Calculated properties

Calculations on 2H-WS₂:V (P63/mmc, [V] = 7.7×10²⁰ cm⁻³, 4.17% of W sites) (layered crystal in bulk form, neutral dopant superlattice, r2SCAN+rVV10 cell parameters of the undoped host, SOC excluded) with r²SCAN on r²SCAN+rVV10 geometries (remark: not checked against measurements) yield a Fermi level position below the VBM in a rigid-band model of the undoped host with the same number of holes of 0.424 eV and a N(EF) of the undoped host with rigid bands at the same hole concentration of 3.1e+21 per eV per cm³. Calculations on a C atom (in C2H6N; bonded to 3 H and N; 1.3 Å above the adsorbate-free surface's top heavy atom) of the adsorbed product of the step SiMe3(NMe2) → SiMe3* + NMe2* on clean (-111)-oriented monoclinic ZrO₂ surface (0.75 nm⁻² coverage) with PBEsol ΔSCF on r²SCAN+rVV10 geometries (remark: its lab check passed, but had no case like this; the product may have lower forms) yield a C 1s core-level binding energy (CLBE, from the surface's pre-adsorption vacuum level, aligned to one measured peak) of 290.65 eV. With r²SCAN+rVV10 with PBEsol's Born charges and ε∞, we obtain for La/Ga co-doped SrTiO₃ perovskite (4 La replacing Sr and 4 Ga replacing Ti per 8 f.u.) (constant-strain, single-domain values at 0 K for one stress-free quasirandom P1 structure, pseudocubic axes ordered a ≤ b ≤ c) (remark: this method missed its lab check; the cell is polar, so this may be a frozen ferroelectric's response; omits the quantum motion that keeps real SrTiO3 non-polar) a smallest principal value of the zero-frequency dielectric tensor of 47.9, a middle principal value of the diagonalised static permittivity tensor of 58.4 and a static dielectric constant κ along the highest-permittivity principal axis of 67.1. With HSE06-D3(BJ)//r²SCAN+rVV10, we obtain for the ligand transfer O* + COF2 → O-COF* + F*, which hands F to a top Mo atom (originally bonded to 6 O) on adsorbate-free α-MoO₃(010) (1.29 nm² surface cell) (remark: not checked against measurements; the slab may be too thin) an E(TS) − E(adsorbed state) of 1.85 eV, a transition-state energy relative to the separated reactants of 1.65 eV, a transition-state energy relative to the final state, ETS − EFS of 1.21 eV and a max_(i<j) (Ej − Ei) along the reaction path of 1.85 eV. With HSE06//r²SCAN+rVV10, we obtain for the reaction HCl(g) → HCl(surface, split or whole) on hydroxylated monoclinic HfO₂(001) with 7.6×10¹⁴ bridging OH/cm², after adsorbing 7.6×10¹⁴ HCl/cm² (1.05 nm² surface cell) (remark: not checked against measurements) an average reaction energy from zero to this coverage of -0.71 eV and an average ΔE of reaction over the coverage range from 5.7 per nm² to the present coverage of -0.17 eV. Calculations on substitutional Sn on the Zn site in wurtzite zinc oxide (space group P6₃mc) (most stable geometry for each charge state) with HSEsol (remark: not checked against measurements) yield a trace of the relaxation volume tensor for q = +2, EF at the VBM of 11.7 Å³, a relaxation volume in charge state +2 with the Fermi level at the conduction band minimum of 16.4 Å³, a formation energy shift per percent of tensile biaxial (001) strain, q = +2, at EF = EV of -169 meV/% and a formation energy strain slope, uniaxial tension ∥ [100], q = +2, EF − E_VBM = 0 of -46 meV/%. With r²SCAN + T-matrix and Boltzmann transport, we obtain for a substitutional Se dopant in c-silicon (defect charge +2, carrier-phonon scattering not included) (remark: this method missed its lab check on dopants that give free carriers) a κph (T = 300 K, n_def = 1 × 10¹⁷ cm⁻³) of 165 W/m·K, a lattice component of the thermal conductivity at 300 K with 1 × 10¹⁸ defects per cm³ of 162 W/m·K, a 300 K lattice thermal conductivity at a defect density of 1E19 cm-3 of 142 W/m·K, a lattice thermal conductivity at 300 K for a defect concentration of 1 × 10²⁰ cm⁻³ of 87.8 W/m·K and a κph (T = 300 K, n_def = 1 × 10²¹ cm⁻³) of 35.3 W/m·K. With DFT (r2SCAN), we obtain for an O atom (neighbours Zn at 1.96 Å (which has 4 O), Zn at 2.06 Å (4 O), In at 2.10 Å (6 O), In at 2.21 Å (7 O); H at 2.28 Å; 2.28 Å from the defect) at interstitial H (charge 0; as H on metal; nearest metals Zn at 1.7 Å, Zn at 2.0 Å, In at 2.9 Å, In at 3.0 Å and In at 3.2 Å) in a-In–Ga–Zn–O with cation ratio In:Ga:Zn = 3:1:1 (remark: a learned potential made the glass; the structure isn't a minimum in HSE06; this form is never the stable one in HSE06) an oxygen-17 isotropic hyperfine coupling (HFC) of -29.4 MHz, a ¹⁷O hyperfine coupling Axx (smallest-magnitude principal value) of -15.2 MHz, an intermediate-magnitude principal value of the ¹⁷O hyperfine tensor of -15.4 MHz and a ¹⁷O hyperfine coupling Azz (largest-magnitude principal value) of -57.7 MHz.